{"formula": "baddeleyite-type HfO2", "case": "S_O–Sc_Hf center, charge -1, on the O site with 3 Hf at 2.04 to 2.14 Å, atom: Sc with 6 O at 2.04 to 2.58 Å and 1 S at 2.35 Å, part of the defect", "xc": "HSE06 ΔSCF on r2SCAN geometries", "remark": "such values missed their lab check, which had only other elements", "core-level Sc 2p binding-energy shift (relative to Sc on Hf's site at charge -1) [eV]": -0.55}